DFT results

PBEsol run on Ga1 Li1 S1 Se1 (space group No. 8) finished: atomic volume = 21.5 Å^3/atom
PBEsol run on C1 Hf1 N1 Ta1 (space group No. 1) finished: electronic density of states near the Fermi level (within about 0.4 eV) = 0.255 states/eV per atom
GFN1-xTB (tight binding) run on Al1 As1 finished: bulk elastic modulus = 67 GPa [expt.: bulk modulus 77 GPa (zincblende)]
r2SCAN run on C4 Hf1 Nb3 (space group No. 166), neutral C vacancy (next to 6 Nb), 32-atom supercell finished: electronic density of states near the Fermi level (within about 0.4 eV) = 0.302 states/eV per atom
PBE run on Al1 N4 Sc1 Y2 (11-20) (space group No. 160), 8.2 Å thick finished: surface energy γ = 1.94 J/m^2
rev-vdW-DF2 run on 1T-CrTe2 (space group No. 164), sheet, 2 layers thick finished: net magnetization = 0.81 μB/atom
PET-OMat-S+D3(BJ) (machine-learned potential) run on Mo1 S3 Se3 W2 (space group No. 8) finished: atomic volume = 18.8 Å^3/atom
PBE run on In1 N3 Sc2 (110) (space group No. 139), 6.9 Å thick finished: conduction band minimum below the vacuum level = 2.92 eV
PBEsol run on Lu8 Te1 (space group No. 189) (remark: doubtful: it includes the strain energy of another functional's geometry) finished: E_f = -0.27 eV atom⁻¹
LDA run on ferroelectric LiNbO3 (11-20) (space group No. 161), 10.1 Å thick finished: nearest-neighbor distance averaged over all atoms = 1.868 angstrom, slab thickness d between the centres of the outermost atoms = 9.456 angstrom, minimum interatomic distance = 1.761 angstrom
PBEsol run on Al1 Cu2 In1 O16 W4 (space group No. 5) finished: mass per unit volume = 7.954 g/cc, nearest-neighbor distance averaged over all atoms = 1.887 angstrom, unit cell dimension a = 9.340 angstrom, lattice parameter b = 11.45 angstrom, lattice parameter c = 4.921 angstrom, conventional-cell β = 90.98 deg
PBE run on Hf1 N6 Zr5 (100) (space group No. 12), 6.9 Å thick finished: electron work function = 2.14 eV
PBEsol run on Ge3 Hf3 N4 O6 (space group No. 38) finished: E_f = -1.72 eV atom⁻¹
SevenNet-l3i5+D3(BJ) (machine-learned potential) run on Bi1 Sb3 Te6 (space group No. 8) finished: E_f = -0.17 eV atom⁻¹
HSE06 run on CuPt-ordered In0.5Ga0.5Sb (11-20), 6.8 Å thick finished: E_vac − E_VBM = 4.98 eV
rev-vdW-DF2 run on Mo1 O5 Sn1 (space group No. 11), sheet, number of layers: 1 finished: conduction band minimum below the vacuum level = 5.99 eV